We ran PET-MAD-S 1.6 (machine-learned potential) on AuCuIn<sub>8</sub> (C222) and found that its formation energy is -0.1 eV per atom.

When HfV2H4 (I41/a) is calculated with PET-MAD-S 1.6 (machine-learned potential), the formation energy is -0.3 eV per atom.